*CH<sub>3</sub>CH<sub>2</sub>I → *C<sub>2</sub>H<sub>5</sub> + *I on PF<sub>3</sub>*-precovered Ru(0001), 2.9 PF<sub>3</sub>* nm⁻², slab cell with a surface area of 1.02 nm²
functional: harmonic transition-state theory on rev-vdW-DF2
remark: this method missed its lab check on clean surfaces' barriers; any barrier to entering the layer is left out
log10(reaction probability per collision from the gas) at 300 °C, site blocking by the layer ignored: 0.0